DFT results

DFT-PBEsol predicts that zircon-type VScO$_{4}$ has a ΔE$_{f}$ of -2.95 eV/atom.
SG4 predicts that Bi$_{2}$GeS (I-42d, no. 122) (remark: doubtful: it relaxed to a cell whose proportions differ from the given one's by over 8%) has a ΔE$_{f}$ of 0.26 eV/atom.
DFT-r2SCAN gives BaFeRuO6 (P312) a ΔE$_{f}$ of -1.67 eV/atom.
DFT (LDA) gives Al$_{4}$InSb$_{3}$As$_{2}$ (I-4m2, no. 119) a ΔE$_{f}$ of -0.20 eV/atom.
DFT-PBEsol predicts that Al$_{3}$InN$_{3}$P (Amm2, no. 38) has a ΔE$_{f}$ of -0.59 eV/atom.
PET-OMat-S (machine-learned potential) gives Au$_{3}$Ba (R-3m, no. 166) a ΔE$_{f}$ of -0.56 eV/atom.
r²SCAN+rVV10 gives Re2GaC (R3m) a ΔE$_{f}$ of 0.33 eV/atom.
DFT-HSE06 gives Mg2HgI6 (C2/m) (remark: doubtful: it includes the strain energy of another functional's geometry) a ΔE$_{f}$ of -0.98 eV/atom.
DFT-r2SCAN gives Cu$_{5}$CaSi (P4/mmm, no. 123) a ΔE$_{f}$ of 0.15 eV/atom.
When NiSi2 (Fm-3m) is measured, the formation enthalpy is -94.5 kJ/mol, or -0.326 eV/atom (298 K). vdW-DF2 gives NiSi$_{2}$ (Cmce, no. 64) a ΔE$_{f}$ of 0.02 eV/atom.
r²SCAN+D3(BJ) gives AgYSrSe$_{3}$ (Cmcm, no. 63) a ΔE$_{f}$ of -1.77 eV/atom.
DFT-r2SCAN gives SnGe$_{2}$Te$_{6}$ (C2/c, no. 15) a ΔE$_{f}$ of -0.04 eV/atom.
DFT (LDA) gives In$_{2}$TaF$_{8}$ (C2/m, no. 12) (remark: doubtful: it includes the strain energy of another functional's geometry) a ΔE$_{f}$ of -2.79 eV/atom.
DFT (LDA) predicts that MoTiS$_{2}$Te$_{2}$ (P3m1, no. 156) (remark: doubtful: it includes the strain energy of another functional's geometry) has a ΔE$_{f}$ of -0.79 eV/atom.
PET-OMat-S (machine-learned potential) gives LaZnCd (P63/mmc) a ΔE$_{f}$ of -0.35 eV/atom.
DFT (LDA) predicts that In$_{4}$As$_{3}$Sb (Amm2, no. 38) (remark: doubtful: it includes the strain energy of another functional's geometry) has a ΔE$_{f}$ of -0.15 eV/atom.
DFT-HSE06 gives Ag3UO4 (I4/mmm) a ΔE$_{f}$ of -1.52 eV/atom.
PET-OMat-S (machine-learned potential) gives Cu$_{2}$Si (Immm, no. 71) a ΔE$_{f}$ of 0.01 eV/atom.
optB86b-vdW predicts that RhNb (P2$_{1}$/m, no. 11) has a ΔE$_{f}$ of -0.39 eV/atom.
DFT (LDA) gives VLuO$_{4}$ (P2/c, no. 13) (remark: doubtful: it includes the strain energy of another functional's geometry) a ΔE$_{f}$ of -3.25 eV/atom.
DFT-HSE06 gives Sn$_{2}$Pb$_{2}$Se$_{2}$STe (Pmmm, no. 47) a ΔE$_{f}$ of -0.43 eV/atom.
DFT (LDA) gives NbScMg$_{2}$O$_{6}$ (C2/m, no. 12) (remark: doubtful: it includes the strain energy of another functional's geometry) a ΔE$_{f}$ of -3.19 eV/atom.
DFT-r2SCAN gives TaHfWC$_{3}$ (Imm2, no. 44) a ΔE$_{f}$ of -0.58 eV/atom.
DFT (LDA) gives Pb$_{4}$As$_{2}$ClBr (P2/m, no. 10) (remark: doubtful: it includes the strain energy of another functional's geometry) a ΔE$_{f}$ of -0.46 eV/atom.
DFT-HSE06 gives AgKCl$_{2}$ (R-3m, no. 166) a ΔE$_{f}$ of -1.31 eV/atom.
MS0 gives CaNaSb (F-43m, no. 216) a ΔE$_{f}$ of -0.81 eV/atom.
DFT-r2SCAN gives HfTaNbAu (F-43m) a ΔE$_{f}$ of -0.07 eV/atom.
DFT-HSE06 gives Sr3CaS4 (Cmmm) (remark: doubtful: it includes the strain energy of another functional's geometry) a ΔE$_{f}$ of -2.32 eV/atom.
PET-MAD-S 1.6+D3(BJ) (machine-learned potential) gives Bi$_{2}$ZnCdRb$_{2}$ (P-6m2, no. 187) a ΔE$_{f}$ of -0.37 eV/atom.
DFT-PBEsol gives PbHgZn2S4 (R3m) a ΔE$_{f}$ of -0.48 eV/atom.
r²SCAN-L gives MgScPtCu (F-43m) a ΔE$_{f}$ of -0.68 eV/atom.
optB88-vdW gives Sc$_{2}$PAs (R-3m, no. 166) a ΔE$_{f}$ of -1.56 eV/atom.